Crystal & Symmetry & Functional & Result \\
\hline
Y$_{2}$Pd$_{5}$Zn$_{2}$In & P4/mbm & DFT-r2SCAN & colour CIELAB (L*) 82; colour CIELAB (a*) -1; colour CIELAB (b*) 11; colour CIELAB (C*) 11 \\
Rb$_{2}$AgBiF$_{6}$ & P2$_{1}$/c & DFT-r2SCAN & field gradient Vzz (Rb) -2.40 ×10²¹ V/m²; field gradient's asymmetry (Rb) 0.49; quadrupole coupling size (Rb) 7.76 MHz; highest NQR line (Rb) 4.03 MHz; field gradient Vzz (Ag) -1.17 ×10²¹ V/m²; field gradient's asymmetry (Ag) 0.35 \\
YNiP & P-6m2 & DFT-r2SCAN & interband ε2 (3 eV) 4.9; interband ε2 (5 eV) 9.0 \\
Sr4Ti3TaO12 & Im-3m & r2SCAN+U & hydrostatic bulk modulus 186 GPa \\
YScRu$_{2}$ & Fm-3m & DFT-r2SCAN & absorption of a small sphere in water (400 to 700 nm) 17 μm²/μm³; absorption of a small sphere in water (700 to 1350 nm) 9.0 μm²/μm³ \\
BaMg$_{2}$FeH$_{8}$ & P-3m1 & DFT-r2SCAN & bulk modulus 55 GPa \\
LiCu$_{2}$MnCl$_{6}$ & C2/c & r2SCAN+U & volume 21 Å³ per atom \\
Ca5Sb3 & P63/mcm & r2SCAN+rVV10 & colour CIELAB (L*) 69; colour CIELAB (a*) -5; colour CIELAB (b*) -1; colour CIELAB (C*) 5 \\